[r2SCAN+rVV10] five-coordinate site of ScF3(100), ligand transfer F* + SiHCl(CH3)2 → Cl* + SiHF(CH3)2, which hands Cl to a top Sc atom (originally bonded to 5 F), in-plane supercell area: 1.62 nm2 (remark: this method missed its lab check on barriers; a lower path may exist; a more strongly bound state lies off this path): overall barrier (largest rise from any state to a later one, desorption included) = 0.74 eV
[RPBE on rescaled rev-vdW-DF2 geometries] Cl migration toward the interior of CoSi at its Co/Si-terminated (100) facet, θ = 1.3 Cl atoms nm⁻², penetration from the preferred surface site to the preferred site 2.15–4.3 Å deep (remark: not checked against measurements; a lower route may have been missed; the saddle leads to a state with a displaced host atom): overall barrier (without zero-point energy) = 9.72 eV
[RPBE on rescaled rev-vdW-DF2 geometries] subsurface S migration toward the (10-11) surface of Ru, 1.5 S atoms/nm², from the most stable site 2.15–4.3 Å below the surface to the most stable surface site (remark: not checked against measurements; a host atom moved far off its site; the saddle leads to a state with a displaced host atom): overall barrier (without zero-point energy) = 0.30 eV
[RPBE on rescaled rev-vdW-DF2 geometries] N diffusion into the Mo(100) surface, N coverage 5.0 nm⁻² (4 per cell), least strongly bound atom, lowest-energy subsurface site at depth ≤ 2.15 Å → lowest-energy site at depth 2.15–4.3 Å, others stay on the surface (remark: not checked against measurements): overall barrier (without zero-point energy) = 1.67 eV
[RPBE//r2SCAN+rVV10] amorphous SiO2 with a surface OH density of 4.1 nm⁻², reaction O-H* + O-Pd(hfac)* → (O)2Pd* + Hhfac (later ligand exchange; following O-H* + Pd(hfac)2 → O-Pd(hfac)* + Hhfac; the grafted Pd is bonded to one O and one OH of the surface), computational cell spanning 1.45 nm^2 (remark: r2SCAN+rVV10 missed its lab check on barriers; may be largely strain; one patch of a glass that a learned potential made; the path ends above the lowest product, and the step's own rise may be far lower): overall barrier (largest rise from any state to a later one, desorption included) = 2.09 eV
[BEEF-vdW on rescaled rev-vdW-DF2 geometries] C diffusion toward the bulk at the Si-terminated ZrSi2(021) surface, axes c < a < b, 1.6 C atoms/nm², from the most stable surface site to the most stable site within 2.58 Å below the surface (remark: not checked against measurements): overall barrier (without zero-point energy) = 1.68 eV
[rev-vdW-DF2//r2SCAN+rVV10] hydroxylated monoclinic HfO2(-111), with 2.3 terminal OH, 2.3 bridging OH and 2.3 H2O per nm², reaction O-H* + Hf(NMe2)4 → O-Hf(NMe2)3* + HNMe2 (first ligand exchange), 1.31 nm² cell (remark: r2SCAN+rVV10 missed its lab check on barriers; a barrierless path may exist; the path ends above the lowest product, and the step's own rise may be far lower): overall barrier (largest rise from any state to a later one, desorption included) = 0.44 eV
[ωB97M-V//r2SCAN+rVV10] α-AlF3(01-12) + 1 AlF3, ligand transfer F* + Ga(NMe2)3 → NMe2* + GaF(NMe2)2, which hands NMe2 to the added Al atom (originally bonded to 5 F), in-plane supercell area: 1.92 nm2 (remark: r2SCAN+rVV10 missed its lab check on barriers; a higher saddle may lie on the way; the product has a lower form; the saddle may be that of another motion): overall barrier (largest rise from any state to a later one, desorption included) = 3.02 eV
[rev-vdW-DF2//r2SCAN+rVV10] GaN(10-10), with one NH2 on each top Ga and one H on each top N, reaction N-Ga(NMe2)2* + NH3 → N-Ga(NH2)(NMe2)* + HNMe2 (co-reactant's ligand exchange; following N-H* + Ga(NMe2)3 → N-Ga(NMe2)2* + HNMe2; the grafted Ga is bonded to one NH and one NH2 of the surface), 0.99 nm² cell (remark: r2SCAN+rVV10 missed its lab check on barriers; a higher saddle may lie on the way; the path ends above the lowest product, and the step's own rise may be far lower): overall barrier (largest rise from any state to a later one, desorption included) = 1.35 eV
[RPBE on rescaled rev-vdW-DF2 geometries] inward diffusion of Si at the ferromagnetic Ni(100) surface, 1.8 Si atoms/nm², from its most stable site on the surface to that 2.15 to 4.3 Å deep (remark: not checked against measurements; the saddle leads to a state with a displaced host atom): overall barrier (without zero-point energy) = 2.95 eV
[ωB97M-V//r2SCAN+rVV10] hydroxylated hexagonal La2O3(0001), with 10.0 OH per nm², reaction O-H* + O-Zr(C5H5)(NMe2)2* → (O)2Zr(C5H5)(NMe2)* + HNMe2 (later ligand exchange; following O-H* + ZrCp(NMe2)3 → O-Zr(C5H5)(NMe2)2* + HNMe2; the grafted Zr is bonded to one O and one OH of the surface), 1.20 nm² cell (remark: r2SCAN+rVV10 missed its lab check on barriers; may be largely strain; other bonds change too; the path ends above the lowest product, and the step's own rise may be far lower): overall barrier (largest rise from any state to a later one, desorption included) = 0.77 eV
[r2SCAN+rVV10 on rescaled rev-vdW-DF2 geometries] outward transport of carbon atoms at the Al3Ta (110) facet terminated by aluminum, 1.4 C atoms/nm², from the lowest-energy site at a depth of 2.15–5 Å to the lowest-energy site within 2.15 Å below the surface (remark: not checked against measurements; a whole plane shifted sideways, so it may depend on the slab's size; a lower route may have been missed): overall barrier (without zero-point energy) = 2.32 eV
[BEEF-vdW on rescaled rev-vdW-DF2 geometries] S outdiffusion at Ir(211) (stepped surface), sulfur at 1.4 atoms/nm², resurfacing from the most favorable site at most 2.15 Å deep to the most favorable surface site (remark: not checked against measurements; a host atom moved far off its site; the saddle leads to a state with a displaced host atom): overall barrier (without zero-point energy) = 0.12 eV
[BEEF-vdW on rescaled rev-vdW-DF2 geometries] C diffusion toward the bulk at the Al-terminated Al3Ti(110) surface, 1.4 C nm⁻², initial state: lowest-energy site ≤ 2.15 Å deep, final state: lowest-energy site 2.15–5 Å deep (remark: not checked against measurements; a whole plane shifted sideways, so it may depend on the slab's size): overall barrier (without zero-point energy) = 2.10 eV
[RPBE//r2SCAN+rVV10] bare amorphous InGaZnO4, etch step *In + *OH + HF(g) → *In-F + H2O(g) (HF turning OH into H2O, with its F going to In; once the site has reacted with 1 HF), 1.16 nm² cell (remark: not checked against measurements; a higher saddle may lie on the way; one patch of a glass that a learned potential made): overall barrier (largest rise from any state to a later one, desorption included) = 0.27 eV
[RPBE//r2SCAN+rVV10] fluorine-passivated β-Ga2O3(010) with 11.6 fluorine atoms per nm², ligand transfer F* + BCl3 → Cl* + BFCl2, which hands Cl to a top Ga atom (originally bonded to 3 F and 2 O), in-plane supercell area: 1.37 nm2 (remark: r2SCAN+rVV10 missed its lab check on barriers; a higher saddle may lie on the way; a more strongly bound state lies off this path; no saddle was found; the ligand ends on another atom; the surface is metastable, as it has a lower form): overall barrier (largest rise from any state to a later one, desorption included) = 0.00 eV
[HSE06-D3(BJ)//r2SCAN+rVV10] amorphous-phase GaF3, ligand transfer F* + Hacac → acac* + HF, which hands acac to a top Ga atom (originally bonded to 5 F), in-plane supercell area: 1.39 nm2 (remark: r2SCAN+rVV10 missed its lab check on barriers; a lower path may exist; one site of one small amorphous model; other bonds change too; the product has a lower form): overall barrier (largest rise from any state to a later one, desorption included) = 1.55 eV
[RPBE on rescaled rev-vdW-DF2 geometries] outdiffusion of atomic carbon at the silicon/titanium-terminated TiSi(210) surface, axes b < c < a, 1.0 C atoms/nm², from its most stable site up to 2.15 Å deep to that on the surface (remark: not checked against measurements; a host atom moved far off its site): overall barrier (without zero-point energy) = 0.72 eV
[RPBE//r2SCAN+rVV10] hydroxylated m-ZrO2(-111), 2.3 terminal OH, 2.3 bridging OH and 2.3 H2O nm⁻², etch step *Zr + *OH + HF(g) + H2O(g) → *Zr-F + H2O(g) + H2O(g) (HF turning OH into H2O, with H2O as the proton's relay), lateral cell size: 1.33 nm² (remark: not checked against measurements; a better way to the gas may need less; no saddle was found; the barrier from the intact adsorbed state is unknown): overall barrier (largest rise from any state to a later one, desorption included) = 0.71 eV
[RPBE on rescaled rev-vdW-DF2 geometries] carbon out-diffusion at the Si-terminated C49-TiSi2(021) surface, axes a < c < b, 1.2 C atoms/nm², from its most stable site up to 2.37 Å deep to that on the surface (remark: not checked against measurements; the real surface would probably be partly covered by its own adatoms): overall barrier (without zero-point energy) = 0.68 eV
[RPBE//r2SCAN+rVV10] (0001)-oriented beta-Si3N4 with surface concentrations of 6.0 NH2/nm2 and 6.0 NH/nm2, reaction N-H* + Sn(iPr)(NMe2)3 → N-Sn(iPr)(NMe2)2* + HNMe2 (first ligand exchange), computational cell spanning 1.50 nm^2 (remark: r2SCAN+rVV10 missed its lab check on barriers; includes a rearrangement after desorption): overall barrier (largest rise from any state to a later one, desorption included) = 2.15 eV
[r2SCAN+rVV10 on rescaled rev-vdW-DF2 geometries] P diffusion into the Nb(110) surface, θ = 1.6 P atoms nm⁻², penetration from the preferred surface site to the preferred site 2.15–4.3 Å deep (remark: not checked against measurements): overall barrier (without zero-point energy) = 3.51 eV
[r2SCAN+rVV10] bare GaSb(110), etch step *SbH2 + *SbH → *Sb + SbH3(g) (SbH3 forming from SbH2 and a neighbouring SbH; once the site has reacted with 3 HBr), 1.58 nm² cell (remark: not checked against measurements; a better way to the gas may need less; a higher saddle may lie on the way; includes a rearrangement after desorption; other bonds change too; the initial surface may have a lower form; the path doesn't form the gaseous product): overall barrier (largest rise from any state to a later one, desorption included) = 1.85 eV
[rev-vdW-DF2] O diffusing outward at the Si-terminated (112) surface of MoSi2 (tetragonal), 8 O* per cell, areal density 9.7 nm⁻², weakest-binding O emerging from its minimum-energy site ≤ 2.15 Å deep to its minimum-energy surface site, other O* staying adsorbed (remark: not checked against measurements; the layer reconstructs the surface, and other reconstructions may be lower; a whole plane shifted sideways, so it may depend on the slab's size; metastable, as a structure with a displaced host atom lies over 1 eV lower): overall barrier (without zero-point energy) = 0.38 eV, zero-point correction to the barrier = -0.02 eV, rate prefactor (300 °C) = 7.2e+12 s⁻¹
[rev-vdW-DF2] H diffusion into the Al-terminated θ-CuAl2(001) surface, H areal density 1.4 nm⁻², initial state: most stable surface site, final state: most stable subsurface site no deeper than 2.15 Å (remark: not checked against measurements): overall barrier (without zero-point energy) = 0.83 eV, zero-point correction to the barrier = -0.03 eV
[HSE06-D3(BJ)//r2SCAN+rVV10] LaF3(0001) surface, ligand transfer F* + HI → I* + HF, which hands I to a top La atom (originally bonded to 9 F), in-plane supercell area: 1.33 nm2 (remark: r2SCAN+rVV10 missed its lab check on barriers; a higher saddle may lie on the way; a lower path may exist; a more strongly bound state lies off this path; other bonds change too; the saddle may be that of another motion): overall barrier (largest rise from any state to a later one, desorption included) = 0.46 eV
[RPBE on rescaled rev-vdW-DF2 geometries] B diffusion into the W(100) surface, B areal density 1.2 nm⁻², initial state: most stable surface site, final state: most stable subsurface site no deeper than 2.15 Å (remark: not checked against measurements; the saddle leads to a state with a displaced host atom): overall barrier (without zero-point energy) = 2.44 eV
[HSE06-D3(BJ)//r2SCAN+rVV10 with a CCSD(T) cluster correction] diamond(111), with one H on each top C atom, etch step (*C)3CH + O(g) → (*C)3C• + OH(g) (O• taking H), 0.88 nm² cell (remark: this method missed its lab check on barriers; a spin crossing wasn't calculated; no saddle was found; other bonds change too; semilocal DFT tends to lower or remove radicals' barriers; the barrier from the intact adsorbed state is unknown): overall barrier (largest rise from any state to a later one, desorption included) = 4.43 eV
[HSE06-D3(BJ)//r2SCAN+rVV10] ZnF2(110) surface, ligand transfer F* + SiCl4 → Cl* + SiFCl3, which hands Cl to a top Zn atom (originally bonded to 5 F), in-plane supercell area: 1.65 nm2 (remark: r2SCAN+rVV10 missed its lab check on barriers; a more strongly bound state lies off this path): overall barrier (largest rise from any state to a later one, desorption included) = 0.65 eV
[rev-vdW-DF2//r2SCAN+rVV10] hydroxylated α-Al2O3 substrate, (0001) face, bridging OH site density 15.3 nm⁻², reaction O-H* + Ni(iPr-amd)2 → O-Ni(iPr-amd)* + HiPr-amd (first ligand exchange; iPr-amd = N,N'-diisopropylacetamidinato), 1.37 nm² simulation cell (remark: r2SCAN+rVV10 missed its lab check on barriers; a higher saddle may lie on the way; a spin crossing wasn't calculated; the path ends above the lowest product, and the step's own rise may be far lower): overall barrier (largest rise from any state to a later one, desorption included) = 1.89 eV
[BEEF-vdW on rescaled rev-vdW-DF2 geometries] F diffusion toward the bulk at the Si-terminated PtSi(011) surface, cell axes with b < a < c, weakest-bound atom of 5.1 F/nm² adsorbed (4 per cell), the other adatoms kept on the surface, from the most stable site within the top 2.37 Å to the most stable site 2.37–4.73 Å below the surface (remark: not checked against measurements): overall barrier (without zero-point energy) = 1.87 eV
[RPBE on rescaled rev-vdW-DF2 geometries] P diffusion toward the bulk at the Sc-terminated ScSi(010) surface, axes c < a < b, 1.7 P atoms/nm², from its most stable site on the surface to that 2.15 to 4.3 Å deep (remark: not checked against measurements; run without spin, though it may be magnetic; the saddle leads to a state with a displaced host atom): overall barrier (without zero-point energy) = 3.73 eV